the reaction CH3CH(CH3)NCHCHNC(CH)CH3* → CH3C(CH)NCHCHNC(CH3)CH3* + H* on Al/Ni-terminated NiAl(110) by rev-vdW-DF2 → r(C···H) of the scissile bond in the transition structure 1.79 Å, magnitude of the imaginary frequency at the transition state in the rigid-slab approximation 394 1/cm, transition-state net Bader charge of the adsorbate -1.94 e, zero-point vibrational energy correction to the forward reaction barrier -0.16 eV
the gas-phase dissociation Cu(CNMe) → Cu + CNMe, CNMe: methyl isocyanide by r²SCAN-D4//ωB97X-D3(BJ) (remark: not checked against measurements) → BDE at 0 K 1.14 eV